Computed values

[HSEsol] ordered Sn1.5Ge0.5NBr, 2D form (remark: doubtful: it includes the strain energy of another functional's geometry): energy of mixing from Sn2NBr and Ge2NBr as such sheets = 6.856 meV/atom